First-principles data

Formula, Case, Method, Remark, Result
bare GaN(10-10), "ordered monolayer of the thiol C2H6S (R-SH → RS* + H*, R = ethyl, H* on a surface anion), 3.04 molecules per nm², 1 per cell", rev-vdW-DF2, this kind of calculation missed its lab check; such changes were mostly too negative, "change in work function on coating (the step in the vacuum level, with no band bending) -0.34 eV"
clean Ru(101̄0), "ordered monolayer of the thiol C4H10S (R-SH → RS* + ½ H2, R = butyl), 4.36 molecules per nm², 1 per cell", BEEF-vdW on rev-vdW-DF2 geometries, this kind of calculation missed its lab check; such changes were mostly too negative, change in work function on coating -0.93 eV
clean Rh(111), "ordered monolayer of the phosphonic acid C18H39O3P (R-PO(OH)2 → RPO3H* + ½ H2, R = octadecyl), 4.02 molecules per nm², 1 per cell", r2SCAN+rVV10 on rev-vdW-DF2 geometries, this kind of calculation missed its lab check; such changes were mostly too negative, change in work function on coating -1.75 eV
clean RuAl(110), "ordered monolayer of the phosphonic acid C12H27O3P (R-PO(OH)2 → RPO3H* + ½ H2, R = dodecyl), 3.19 molecules per nm², 2 per cell", optB88-vdW on rev-vdW-DF2 geometries, this kind of calculation missed its lab check; r2SCAN+rVV10's magnetism here may be an artefact; such changes were mostly too negative; noisy by about 0.05 eV, change in work function on coating -1.37 eV
"bare tetragonal SrTiO3(001), TiO2-ended", "ordered monolayer of the sulfonic acid C12H26O3S (R-SO3H → RSO3* + H*, R = dodecyl, H* on a surface anion), 4.95 molecules per nm², 3 per cell", r2SCAN+rVV10 on rev-vdW-DF2 geometries, this kind of calculation missed its lab check; such changes were mostly too negative, "change in work function on coating (the step in the vacuum level, with no band bending) -0.08 eV"
4H-polytype SiC(0001) with every topmost Si atom bearing one OH, "ordered monolayer of the aminosilane C15H35NOSi (O-H* + R-SiMe2(NMe2) → O-SiMe2R* + HNMe2, R = 11-hydroxyundecyl), 2.04 molecules per nm², 1 per cell", optB88-vdW on rev-vdW-DF2 geometries, "this kind of calculation missed its lab check; on the hexagonally stacked one of this polytype's two terraces; such changes were mostly too negative; the uncoated slab has two close forms, which differ in work function; the reference surface relaxed to a lower form", "change in work function on coating (the step in the vacuum level, with no band bending) 0.17 eV"
bare monoclinic HfO2(-111), "ordered monolayer of the phosphonic acid C7H9O3P (R-PO(OH)2 → RPO3H* + H*, R = benzyl, H* on a surface anion), 2.29 molecules per nm², 1 per cell", rev-vdW-DF2, "this kind of calculation missed its lab check; such changes were mostly too negative; protons moved, so the layer isn't quite the equation's product", "change in work function on coating (the step in the vacuum level, with no band bending) -0.92 eV"
clean RuO₂(110), "ordered monolayer of the alcohol C8H18O (R-OH → RO* + H*, R = octyl, H* on a surface anion), 2.55 molecules per nm², 1 per cell", r2SCAN+rVV10 on rev-vdW-DF2 geometries, "this kind of calculation missed its lab check; r2SCAN+rVV10's magnetism here may be an artefact; such changes were mostly too negative; without spin, though the layer may be magnetic", change in work function on coating -0.85 eV
clean Ti(0001), "ordered monolayer of the thiol C12H26S (R-SH → RS* + ½ H2, R = dodecyl), 5.39 molecules per nm², 2 per cell", optB88-vdW on rev-vdW-DF2 geometries, "this kind of calculation missed its lab check; r2SCAN+rVV10's magnetism here may be an artefact; such changes were mostly too negative; noisy by about 0.05 eV; without spin, though the layer may be magnetic", change in work function on coating -2.10 eV
clean Ir(111), "ordered monolayer of the thiol C7H8S (R-SH → RS* + ½ H2, R = benzyl), 3.93 molecules per nm², 2 per cell", optB88-vdW on rev-vdW-DF2 geometries, this kind of calculation missed its lab check; such changes were mostly too negative; noisy by about 0.05 eV, change in work function on coating -1.86 eV
bare wurtzite ZnO(10-10), "ordered monolayer of the thiol C7H8S (R-SH → RS* + H*, R = benzyl, H* on a surface anion), 2.98 molecules per nm², 1 per cell", BEEF-vdW on rev-vdW-DF2 geometries, this kind of calculation missed its lab check; such changes were mostly too negative, "change in work function on coating (the step in the vacuum level, with no band bending) -0.99 eV"
"hydroxylated monoclinic ZrO2(-111), with 4.5 bridging OH per nm²", "ordered monolayer of the aminosilane C22H49NSi (O-H* + R-SiMe2(NMe2) → O-SiMe2R* + HNMe2, R = octadecyl), 2.25 molecules per nm², 1 per cell", BEEF-vdW on rev-vdW-DF2 geometries, this kind of calculation missed its lab check; such changes were mostly too negative; includes a rearrangement of the surface, "change in work function on coating (the step in the vacuum level, with no band bending) 0.15 eV"
"unpassivated θ-TaN(0001), Ta-terminated", "ordered monolayer of the phosphonic acid C18H39O3P (R-PO(OH)2 → RPO3H* + ½ H2, R = octadecyl), 3.36 molecules per nm², 1 per cell", optB88-vdW on rev-vdW-DF2 geometries, "this kind of calculation missed its lab check; such changes were mostly too negative; noisy by about 0.05 eV; a packing that reacted further is lower, so the layer may not last", change in work function on coating -3.01 eV
clean Al(111), "ordered monolayer of the alcohol C10H5F17O (R-OH → RO* + ½ H2, R = 1H,1H,2H,2H-perfluorodecyl), 2.42 molecules per nm², 1 per cell", r2SCAN+rVV10 on rev-vdW-DF2 geometries, this kind of calculation missed its lab check; such changes were mostly too negative; a thicker slab binds a little more weakly, change in work function on coating -0.56 eV
clean NiAl(110), "ordered monolayer of the amine C4H11N (R-NH2 → RNH2*, R = butyl), 3.46 molecules per nm², 2 per cell", rev-vdW-DF2, this kind of calculation missed its lab check; such changes were mostly too negative, change in work function on coating -2.47 eV
"bare WC(0001), ending in W", "ordered monolayer of the amine C12H27N (R-NH2 → RNH2*, R = dodecyl), 5.47 molecules per nm², 2 per cell", r2SCAN+rVV10 on rev-vdW-DF2 geometries, this kind of calculation missed its lab check; such changes were mostly too negative, change in work function on coating -3.22 eV
"diamond(111) with complete H termination of the top C atoms, one H each", "ordered monolayer of the alkene C6H12 (C-H* + R-CH=CH2 → C-CH2CH2R*, R = butyl), 3.65 molecules per nm², 1 per cell", r2SCAN+rVV10 on rev-vdW-DF2 geometries, this kind of calculation missed its lab check; such changes were mostly too negative, "change in work function on coating (the step in the vacuum level, with no band bending) -0.25 eV"
clean rutile TiO₂(110), "ordered monolayer of the phosphonic acid C18H39O3P (R-PO(OH)2 → RPO3H* + H*, R = octadecyl, H* on a surface anion), 5.23 molecules per nm², 2 per cell", optB88-vdW on rev-vdW-DF2 geometries, "this kind of calculation missed its lab check; sensitive to the slab's thickness; such changes were mostly too negative; not every molecule is bonded to the surface; protons moved, so the layer isn't quite the equation's product", "change in work function on coating (the step in the vacuum level, with no band bending) -1.60 eV"
bare Pt(111), "ordered monolayer of the phosphonic acid C8H19O3P (R-PO(OH)2 → RPO3H* + ½ H2, R = octyl), 3.75 molecules per nm², 1 per cell", rev-vdW-DF2, this kind of calculation missed its lab check; such changes were mostly too negative, change in work function on coating -1.80 eV
clean Co(0001), "ordered monolayer of the phosphonic acid C11H26NO3P (R-PO(OH)2 → RPO3H* + ½ H2, R = 11-aminoundecyl), 3.17 molecules per nm², 1 per cell", optB88-vdW on rev-vdW-DF2 geometries, this kind of calculation missed its lab check; such changes were mostly too negative; noisy by about 0.05 eV, change in work function on coating -1.56 eV
clean AlN(101̄0), "ordered monolayer of the carboxylic acid C7H6O2 (R-COOH → RCOO* + H*, R = phenyl, H* on a surface anion), 2.59 molecules per nm², 2 per cell", r2SCAN+rVV10 on rev-vdW-DF2 geometries, this kind of calculation missed its lab check; such changes were mostly too negative, "change in work function on coating (the step in the vacuum level, with no band bending) -1.63 eV"
α-quartz SiO2(0001) with 9.7 geminal silanols per nm², "ordered monolayer of the silanetriol C7H10O3Si (O-H* + R-Si(OH)3 → O-Si(OH)2R* + H2O, R = benzyl), 4.87 molecules per nm², 2 per cell", optB88-vdW on rev-vdW-DF2 geometries, this kind of calculation missed its lab check; such changes were mostly too negative; the silanes aren't cross-linked; includes a rearrangement of the surface, "change in work function on coating (the step in the vacuum level, with no band bending) -0.39 eV"
bare W₂N(001) crystallizing in the tetragonal β-Mo₂N type, "ordered monolayer of the amine C8H19N (R-NH2 → RNH2*, R = octyl), 3.64 molecules per nm², 2 per cell", BEEF-vdW on rev-vdW-DF2 geometries, this kind of calculation missed its lab check; such changes were mostly too negative, change in work function on coating -2.21 eV
clean Ta(110), "ordered monolayer of the thiol C18H38S (R-SH → RS* + ½ H2, R = octadecyl), 3.72 molecules per nm², 2 per cell", optB88-vdW on rev-vdW-DF2 geometries, this kind of calculation missed its lab check; such changes were mostly too negative; noisy by about 0.05 eV, change in work function on coating -2.11 eV